| Crystal | Space group | Method | E_form [eV atom⁻¹] |
|---|---|---|---|
| TiZn4MgLi2S8 | P-4 | DFT-r2SCAN | -1.20 |
| VNa2KO4 | I-42m | DFT-r2SCAN | -2.36 |
| Th2KTe2Se | P-3m1 | DFT-PBEsol | -1.35 |
| Ti5AlSb3 | Cmcm | DFT-r2SCAN | -0.45 |
| Cs11LiPd6I12Cl24 | P1 | HSEsol | -1.22 |
| Rh2NaH7 | Cmmm | DFT-r2SCAN | -0.15 |
| CaRu2Ge2 | I4/mmm | DFT-r2SCAN | -0.56 |
| Bi2Ni | P6_3/mmc | OFR2 | 0.07 |
| Be3PtNi8Si4 | Pm-3m | DFT-r2SCAN | -0.44 |
| ScSe2 | C2/m | DFT-r2SCAN | -1.58 |
| Ce3La6N10 | Cm | DFT-r2SCAN | -1.55 |
| BeBi12CaTe21 | R3 | vdW-DF-cx | -0.25 |